Calculations on Ti2CuAg (P4/mmm, no. 123) with PET-OMAD-S (machine-learned potential) yield a shear modulus (Hill average) of 36.12 GPa, a Young's modulus (Hill average) of 98.52 GPa, an elastic constant C11 of 142.1 GPa, an elastic constant C12 of 106.0 GPa, an elastic constant C13 of 105.9 GPa and an elastic constant C33 of 171.8 GPa.
Calculations on NaYS2 (R-3m, no. 166) with PBEsol yield a shear modulus (Hill average) of 31.97 GPa, a Young's modulus (Hill average) of 78.76 GPa, an elastic constant C11 of 111.5 GPa, an elastic constant C12 of 29.22 GPa and an elastic constant C13 of 25.54 GPa.
With PBEsol, we obtain for ordered Sr0.75Ca0.25F2 (Pm-3m, no. 221) a shear modulus (Hill average) of 35.56 GPa, a Young's modulus (Hill average) of 92.35 GPa, a highest zone-centre vibration of the computed cell of 365.4 cm⁻¹, an energy of mixing from CaF2 and SrF2 in the Fm-3m structure of 10.38 meV/atom, a Poisson's ratio (Hill average) of 0.299 and a longitudinal speed of sound in a polycrystal of 5.488 km/s.
With PET-OMAD-S (machine-learned potential), we obtain for rocksalt SnSb a shear modulus (Hill average) of 27.15 GPa, a Young's modulus (Hill average) of 69.89 GPa, an elastic constant C11 of 126.8 GPa, an elastic constant C12 of 18.68 GPa, an elastic constant C44 of 16.45 GPa and a highest zone-centre vibration of the computed cell of 122.4 cm⁻¹.